First-principles data

Calculations on NiCoS2 (space group P-4m2) (+1.5% uniaxial strain along [100], other dimensions held) with r2SCAN+rVV10 yield a total magnetic moment per atom of 0.00 μB/atom.

Calculations on HfMn3P2 (space group I4mm) (on the lattice of HfTi3P2) with hybrid DFT (HSE06) yield a total magnetic moment per atom of 1.93 μB/atom.

With DFT (PBEsol), we obtain for MnCo4Ga3 (space group R-3m) (-3.6% biaxial strain in the (0001) plane, other dimensions held) a total magnetic moment per atom of 0.54 μB/atom.

Calculations on corundum V2O3 (-3% biaxial strain in the (10-10) plane, other dimensions held) with hybrid DFT (HSE06) yield a total magnetic moment per atom of 0.80 μB/atom.

With DFT (r2SCAN), we obtain for FeIr2Cd3 (space group P4/mmm) (on the lattice of FeIr2Al3) a total magnetic moment per atom of 0.46 μB/atom.

Calculations on Au3Mn2 (space group I4/mmm) with HSE12 (remark: not the ground state) yield a total magnetic moment per atom of 1.81 μB/atom.

With DFT (LDA), we obtain for CoPt (space group Pmma) (remark: not the ground state) a total magnetic moment per atom of 0.00 μB/atom. In experiments on CoPt (L1_0, P4/mmm), the saturation moment per atom is 0.95 μB (sample only partially ordered, neutron diffraction).

With DFT (r2SCAN), we obtain for EuRuIrGe2 (space group F222) a total magnetic moment per atom of 1.37 μB/atom.

Calculations on SnVTe4 (space group P-6m2) with optB86b-vdW yield a total magnetic moment per atom of 0.15 μB/atom.

Calculations on LaNiO4 (space group P-1) (+1% uniaxial strain along [001]) with PBEsol+SOC yield a total magnetic moment per atom of 0.16 μB/atom.

Calculations on VZn3 (space group Fmmm) with DFT (r2SCAN) yield a total magnetic moment per atom of 0.61 μB/atom.

With rVV10, we obtain for VPb2Br6 (space group C2/m) a total magnetic moment per atom of 0.33 μB/atom.